First-principles data

formula & symmetry & method & remark & heat of formation [eV atom⁻¹] \\
\hline
La2NiAg & R3m & HSE06 & - & -0.19 \\
KNa2TlBr2Cl2 & P2/m & PBEsol+D3(BJ) & doubtful: it includes the strain energy of another functional's geometry & -1.66 \\